Cu2O(100) with 5.6 bridging OH per nm² (a model of copper's native oxide), reaction RuO4 → RuO3* + O*, 1.43 nm² cell, gas at 10 Pa
functional: transition-state theory on r2SCAN+rVV10
remark: this method missed its lab check on sticking probabilities; a lower path may exist; a spin crossing wasn't calculated; a structure isn't fully relaxed; an electron probably moves on adsorption; its electronic state is in doubt; with estimated vibrations
log₁₀ of the Arrhenius prefactor for the surface reaction starting from the adsorbed state, in s⁻¹, at 250 °C: 12.0
log10 of the surface reaction rate constant relative to the adsorbed state, k in s⁻¹, T = 250 °C: 2.1

(Ca, Ti)-codoped w-AlN with Ca on 16.7% and Ti on 16.7% of cation sites, (0001) film at +2% biaxial strain, one quasi-random Al32Ca8Ti8N48 cell
functional: GGA-PBEsol
remark: the same calculation in r2SCAN+rVV10 missed its lab check
ion-clamped dielectric constant perpendicular to c: 5.71
optical dielectric constant along the c-axis: 5.98